Calculated properties

* Fe₄CoAl₅ (P4/mmm, tetragonal): EAM (force field) elastic constant C44 66.11 GPa, Poisson's ratio (Hill average) 0.309, longitudinal speed of sound in a polycrystal 5.210 km/s, transverse speed of sound in a polycrystal 2.737 km/s, elastic Debye temperature 384.4 K
* Ni₂Au (P3̄m1, trigonal): PET-OMat-S (machine-learned potential) elastic constant C44 53.95 GPa, Poisson's ratio (Hill average) 0.364, longitudinal speed of sound in a polycrystal 4.274 km/s, transverse speed of sound in a polycrystal 1.974 km/s, elastic Debye temperature 278.3 K
* NpCuAsO (P4/nmm): MACE-MPA-0 (machine-learned potential) elastic constant C44 52.58 GPa, Poisson's ratio (Hill average) 0.296, longitudinal speed of sound in a polycrystal 3.896 km/s, transverse speed of sound in a polycrystal 2.097 km/s, elastic Debye temperature 277.8 K
* CsCl-type TiRu: LDA elastic constant C44 93.02 GPa, Poisson's ratio (Hill average) 0.296, longitudinal speed of sound in a polycrystal 6.730 km/s, transverse speed of sound in a polycrystal 3.622 km/s, elastic Debye temperature 502.1 K
* KLiInAs (R3m, rhombohedral): MACE-MPA-0 (machine-learned potential) elastic constant C44 7.80 GPa, Poisson's ratio (Hill average) 0.282, longitudinal speed of sound in a polycrystal 3.216 km/s, transverse speed of sound in a polycrystal 1.772 km/s, elastic Debye temperature 191.7 K
* CsNa₂Sb (Fm3̄m, cubic): r²SCAN elastic constant C44 5.67 GPa, Poisson's ratio (Hill average) 0.302, longitudinal speed of sound in a polycrystal 2.849 km/s, transverse speed of sound in a polycrystal 1.519 km/s, elastic Debye temperature 157.7 K
* ZrTaSi (I4/mmm, tetragonal): PET-OMAD-S (machine-learned potential) elastic constant C44 79.45 GPa, Poisson's ratio (Hill average) 0.341
* ZnY₂GeN₄ (I4̄2m, tetragonal): SevenNet-0 (machine-learned potential) elastic constant C44 40.70 GPa, Poisson's ratio (Hill average) 0.368, longitudinal speed of sound in a polycrystal 5.535 km/s, transverse speed of sound in a polycrystal 2.529 km/s, elastic Debye temperature 342.1 K
* BaMgAu (P6̄2m, hexagonal): SevenNet-0 (machine-learned potential) (remark: doubtful: it relaxed to a cell whose proportions differ from the given one's by over 8%) elastic constant C44 16.77 GPa, Poisson's ratio (Hill average) 0.366, longitudinal speed of sound in a polycrystal 2.423 km/s, transverse speed of sound in a polycrystal 1.115 km/s, elastic Debye temperature 120.2 K
* TiFe₃Ga₂ (P4/mmm, tetragonal): PET-OMat-S (machine-learned potential) elastic constant C44 84.13 GPa, Poisson's ratio (Hill average) 0.278, longitudinal speed of sound in a polycrystal 5.479 km/s, transverse speed of sound in a polycrystal 3.037 km/s, elastic Debye temperature 434.5 K
* MnRu₅Al₄ (P4/mmm, tetragonal): MACE-MPA-0 (machine-learned potential) elastic constant C44 127.5 GPa, Poisson's ratio (Hill average) 0.247, longitudinal speed of sound in a polycrystal 6.827 km/s, transverse speed of sound in a polycrystal 3.957 km/s, elastic Debye temperature 548.7 K
* Ca2PdGa3Al4 (P-4m2): PET-OMat-S (machine-learned potential) elastic constant C44 26.33 GPa, Poisson's ratio (Hill average) 0.308, longitudinal speed of sound in a polycrystal 4.821 km/s, transverse speed of sound in a polycrystal 2.538 km/s, elastic Debye temperature 311.5 K
* In₅Ga₃Te₄Se₄ (P3m1, trigonal): MACE-MPA-0+D3(BJ) (machine-learned potential) elastic constant C44 8.01 GPa, Poisson's ratio (Hill average) 0.280
* Na₂I₃BrF₂ (I4mm, tetragonal): r²SCAN elastic constant C44 5.70 GPa
* CaZrN₂ (I4̄2d, tetragonal): r²SCAN (remark: doubtful: the cell is unstable against strain in DFT) elastic constant C44 61.75 GPa, Poisson's ratio (Hill average) 0.348, longitudinal speed of sound in a polycrystal 5.132 km/s, transverse speed of sound in a polycrystal 2.476 km/s, elastic Debye temperature 324.4 K
* CoIrNi₄Zn₂C₂ (I4/mmm, tetragonal): PET-OMat-S (machine-learned potential) elastic constant C44 59.23 GPa, Poisson's ratio (Hill average) 0.334, longitudinal speed of sound in a polycrystal 5.692 km/s, transverse speed of sound in a polycrystal 2.840 km/s, elastic Debye temperature 424.9 K
* VMn₂Al₅ (I4/mmm, tetragonal): SevenNet-l3i5 (machine-learned potential) elastic constant C44 61.16 GPa, Poisson's ratio (Hill average) 0.337, longitudinal speed of sound in a polycrystal 6.351 km/s, transverse speed of sound in a polycrystal 3.150 km/s, elastic Debye temperature 438.4 K
* PtPdPb₄ (P4/mmm, tetragonal): PET-OMat-S (machine-learned potential) elastic constant C44 7.24 GPa, Poisson's ratio (Hill average) 0.403, longitudinal speed of sound in a polycrystal 2.543 km/s, transverse speed of sound in a polycrystal 1.025 km/s, elastic Debye temperature 115.8 K
* KTaO₂ (P6₃/mmc, hexagonal): MACE-MPA-0 (machine-learned potential) elastic constant C44 61.24 GPa, Poisson's ratio (Hill average) 0.261, longitudinal speed of sound in a polycrystal 5.478 km/s, transverse speed of sound in a polycrystal 3.117 km/s, elastic Debye temperature 439.5 K
* Y6Co4AgAu (I4/mmm): r²SCAN (remark: doubtful) elastic constant C44 38.57 GPa, Poisson's ratio (Hill average) 0.285, longitudinal speed of sound in a polycrystal 4.248 km/s, transverse speed of sound in a polycrystal 2.330 km/s, elastic Debye temperature 280.9 K
* Mn₄AuC₂As (P6̄m2, hexagonal): PET-OMat-S (machine-learned potential) elastic constant C44 54.00 GPa, Poisson's ratio (Hill average) 0.356, longitudinal speed of sound in a polycrystal 5.251 km/s, transverse speed of sound in a polycrystal 2.484 km/s, elastic Debye temperature 366.1 K
* Ge₂TeSe (P4/mmm, tetragonal): rev-vdW-DF2 elastic constant C44 26.50 GPa, Poisson's ratio (Hill average) 0.186, longitudinal speed of sound in a polycrystal 4.332 km/s, transverse speed of sound in a polycrystal 2.690 km/s, elastic Debye temperature 303.0 K
* Sr4MgO5 (I4/m): MACE-MPA-0 (machine-learned potential) elastic constant C44 56.44 GPa, Poisson's ratio (Hill average) 0.224, longitudinal speed of sound in a polycrystal 5.905 km/s, transverse speed of sound in a polycrystal 3.522 km/s, elastic Debye temperature 459.4 K
* Ba₃GeSe₄ (P4/mmm, tetragonal): MACE-MPA-0 (machine-learned potential) elastic constant C44 14.15 GPa, Poisson's ratio (Hill average) 0.277, longitudinal speed of sound in a polycrystal 3.907 km/s, transverse speed of sound in a polycrystal 2.169 km/s, elastic Debye temperature 221.7 K
* Ti₄AlC₂Se (P6̄m2, hexagonal): PET-MAD-S 1.6 (machine-learned potential) elastic constant C44 131.2 GPa, Poisson's ratio (Hill average) 0.175, longitudinal speed of sound in a polycrystal 7.722 km/s, transverse speed of sound in a polycrystal 4.847 km/s, elastic Debye temperature 664.1 K
* RbNa2AgO2 (I4/mmm), on the lattice of CsNa2AgO2: MACE-MPA-0 (machine-learned potential) elastic constant C44 2.77 GPa, Poisson's ratio (Hill average) 0.371
* UNi₆Ge₆ (P6/mmm, hexagonal): SevenNet-l3i5 (machine-learned potential) elastic constant C44 34.88 GPa, Poisson's ratio (Hill average) 0.354, longitudinal speed of sound in a polycrystal 4.569 km/s, transverse speed of sound in a polycrystal 2.174 km/s, elastic Debye temperature 301.7 K
* Co6NiTa2Sn2 (P3m1): MACE-MPA-0 (machine-learned potential) elastic constant C44 30.45 GPa, Poisson's ratio (Hill average) 0.419, longitudinal speed of sound in a polycrystal 4.541 km/s, transverse speed of sound in a polycrystal 1.694 km/s, elastic Debye temperature 237.6 K
* Sc3In3HfSe8 (R-3m): GGA-PBEsol elastic constant C44 27.59 GPa, Poisson's ratio (Hill average) 0.211, longitudinal speed of sound in a polycrystal 3.667 km/s, transverse speed of sound in a polycrystal 2.219 km/s, elastic Debye temperature 249.0 K
* SnO₂ (I4̄2d, tetragonal): MACE-MPA-0 (machine-learned potential) elastic constant C44 9.93 GPa, Poisson's ratio (Hill average) 0.316, longitudinal speed of sound in a polycrystal 3.084 km/s, transverse speed of sound in a polycrystal 1.601 km/s, elastic Debye temperature 187.8 K; vs experiment: SnO2 (cassiterite, P42/mnm): longitudinal speed of sound = 6.95 km/s (mean value for mineral); SnO2 (rutile, P42/mnm): Poisson's ratio = 0.294 (298 K, Hill average from single-crystal constants, ultrasonic pulse), transverse speed of sound = 3.818 km/s (298 K, Hill average from single-crystal constants, ultrasonic pulse), Debye temperature = 563 K
* In₃ScO₆ (R3̄, rhombohedral), lattice fixed to that of Y₃ScO₆: MACE-MPA-0 (machine-learned potential) elastic constant C44 58.41 GPa, Poisson's ratio (Hill average) 0.285, longitudinal speed of sound in a polycrystal 5.278 km/s, transverse speed of sound in a polycrystal 2.894 km/s, elastic Debye temperature 394.0 K
* NbTiMoCo (P4mm, tetragonal): PET-OMat-S (machine-learned potential) elastic constant C44 30.95 GPa, Poisson's ratio (Hill average) 0.375, longitudinal speed of sound in a polycrystal 5.447 km/s, transverse speed of sound in a polycrystal 2.438 km/s, elastic Debye temperature 330.7 K